Computed values

Within HSE06 hybrid DFT, tetragonal (P42/nmc) HfO2 with Y on 18.8% of the cation sites and compensating vacancies on 4.69% of the O sites (stress-free, one quasi-random Hf26Y6O61 cell) (remark: not checked against measurements; the tetragonal cell is distorted, and is tetragonal only on average; nearer to cubic than to tetragonal) is found to have a shortest axis of the pseudocubic unit cell of 5.118 Å, an intermediate pseudocubic lattice parameter of 5.126 Å and a longest pseudocubic lattice constant of 5.149 Å. Within r²SCAN+rVV10, the band of the Si-O stretch of OH bonded to Si (mixed with the bend of OH bonded to Si; motion of the slab's own bonds; the lower in wavenumber of 2 such; 7 modes per cell) on Q³ α-cristobalite SiO$_{2}$(101) surface (4.9 SiOH nm⁻²) (computational cell 1.6 nm² in area) is found to have a mean internuclear distance r of the bonds taking part in the stretch of 1.630 Å, a Cartesian force constant of the bonded pair projected onto the bond axis of 26.2 eV/Å² and a weight of the assigned motion in the band of 63 %. Within RPBE on rescaled r²SCAN geometries, an unsupported 1.02-nm-thick nanosheet with (100) faces, made of RuSi (No. 221) (atomic layers: 7, termination: Si on both faces) (remark: this method missed its lab check on elements' work functions) is found to have an electron work function of 5.00 eV. The reaction Mo(MeCp)(CO)2(NO) → C8H6MoNO3* + H* (by C-H scission; Mo(MeCp)(CO)2(NO) = dicarbonyl(methylcyclopentadienyl)(nitrosyl)molybdenum) on bare (0001) face of cobalt (0.84 nm² of surface per supercell) was studied in r²SCAN+rVV10 (remark: other bonds change too), where its atoms-in-molecules (AIM) charge of the reacting Co atom at the transition state equals 0.14 e, its atoms-in-molecules (AIM) charge of the reacting C atom at the transition state equals -0.32 e and its atoms-in-molecules (AIM) charge of the reacting H atom at the transition state equals -0.09 e. Within CCSD(T) with measured sublimation enthalpies and rev-vdW-DF2's formation energy of the solid, the reaction Ti(N(CH3)2)2Cl2(g) + 4 Al(CH3)2Cl(g) + 3/2 H2(g) → TiAl(s) + 3 Al(CH3)Cl2(g) + 2 CH3NCH2(g) + 5 CH4(g) is found to have a ΔH$_{rxn}$(298 K) of -0.04 eV. Within HSE06 on r²SCAN geometries, a Ga atom (bonded to 4 O; 2.68 Å from the defect) at interstitial H (charge +1; as a hydroxyl; nearest metals Ga at 2.4 Å, Ga at 2.4 Å, Ga at 2.7 Å, Ga at 2.7 Å and Ga at 2.7 Å) in a-Ga$_{2}$O$_{3}$ (remark: such values missed their lab check; a learned potential made the glass) is found to have a C_Q(⁷¹Ga) of -12.4 MHz. Within r²SCAN+rVV10, a wurtzite-type Al$_{0.67}$Sc$_{0.33}$N(0001) capacitor with Ti-terminated TiN(111) electrodes at zero bias (8 cation planes thick, ordered alloy with zigzag chains of the rarer cation, rock-salt TiN strained to fit the film, abrupt single-domain model, with 1 N added for each outermost cation at its top interface, polarized toward the top interface, planes counted from the interface that the polarization points away from) (remark: not checked against measurements; the electrode is strained by up to 5.6%) is found to have an out-of-plane polar cation–anion displacement in cation layer 7 of 0.55 Å and an out-of-plane polar cation–anion displacement in cation layer 8 of 0.56 Å. tetragonal (P42/nmc) HfO2 with La on 12.5% of the cation sites, Ge on 6.25% of the cation sites and compensating vacancies on 3.12% of the O sites (stress-free, one quasi-random Hf26La4Ge2O62 cell) was studied in r²SCAN+rVV10 (remark: the tetragonal cell is distorted, and is tetragonal only on average), where its average Bader charge per La atom equals 2.15 e, its average Bader charge per Hf atom equals 2.72 e, its average Bader charge per Ge atom equals 2.50 e and its average Bader charge per O atom equals -1.36 e. Within rev-vdW-DF2, CH$_{2}$CHCCH* → CH$_{2}$CHCC* + H* on Al/Co-terminated CoAl(110) (remark: this method missed its lab check) is found to have a forward activation barrier from the adsorbed reactant of 0.92 eV and an apparent activation energy relative to the gas-phase reactant of -2.21 eV. PH3 adsorbed on bare Ge(100), with buckled dimers (p(2×2)) (coverage 0.78 per nm², intact) was studied in RPA@PBEsol//r²SCAN+rVV10 (remark: not checked against measurements), where its adsorption energy, negative when adsorption is favourable equals -0.81 eV. LaCu$_{2}$Si$_{2}$ (No. 139) (geometry optimized at the r²SCAN level) was studied in PBEsol + Boltzmann transport with a constant mean free path (remark: the same calculation in r2SCAN missed its lab check), where its 295 K ordinary Hall coeff. (low field, B along a, − for electrons, + for holes) equals 4.05 ×10⁻¹⁰ m³/C, its normal Hall coefficient at 295 K in a weak magnetic field parallel to c (negative for n-type conduction) equals 1.98 ×10⁻¹⁰ m³/C and its ordinary R$_{H}$ at 295 K (low-field limit, directional average, negative if electron-like) equals 3.36 ×10⁻¹⁰ m³/C. Within r²SCAN molecular dynamics, one impact of a neutral 25 eV Ar atom on free sheet of graphene (incident along the normal, on a line that passes 1.10 Å from C at the top and 1.11 Å from C at the top, slab at 0 K, depths below the host's highest atom, negative above it) (remark: one trajectory, not a mean) is found to have a projectile depth at 72.3 fs of -1.72 Å and a projectile depth at 95.7 fs of -2.36 Å. Within harmonic transition-state theory on rev-vdW-DF2, the reaction CH2CHCHC* → CHCHCHC* + H* on Al/Ni-terminated NiAl(110) (remark: this method missed its lab check on barriers) is found to have a log10 k$_{f}$(200 °C) in s⁻¹ of 7.7, a log10 k$_{f}$(300 °C) in s⁻¹ of 8.4, a log10 k$_{f}$(400 °C) in s⁻¹ of 8.9 and a common logarithm of the rate constant of the back reaction in s⁻¹ per site, at 300 °C and unit coverages of 8.2. Within transition-state theory on rev-vdW-DF2//r²SCAN+rVV10, the reaction N-H* + MoCp2H2 → N-MoH2(C5H5)* + CpH (MoCp2H2 = bis(cyclopentadienyl)dihydridomolybdenum) on AlN(0001) with 0.75 ML NH$_{2}$ + 0.25 ML NH$_{3}$ on the surface Al atoms (in-plane cell area 1.00 nm², pressure of the gas 10 Pa) (remark: this method missed its lab check on sticking probabilities; other bonds change too; the polar slab has an unscreened field) is found to have a base-10 logarithm of the reverse rate coefficient in s⁻¹ at 250 °C of 7.9. An ordered monolayer of the amine C8H19N (R-NH2 → RNH2*, R = octyl) on bare monoclinic HfO2(001) was studied in optB88-vdW on rev-vdW-DF2 geometries (remark: this kind of calculation missed its lab check; at one density or more, includes a rearrangement of the surface), where its more stable of the coverages 2.53 and 3.79 by energy per molecule equals 2.53 molecules/nm². an isolated C⁰–Ag⁰ atom pair (lowest state found, classical two-body scattering using the repulsive portion of V(R), COM collision energy) was studied in scalar-relativistic r²SCAN (remark: not checked against measurements), where its transport cross section at 100 eV equals 2.45 Å², its transport cross section at 300 eV equals 1.47 Å², its transport cross section at 1000 eV equals 0.720 Å² and its transport cross section at 3000 eV equals 0.315 Å².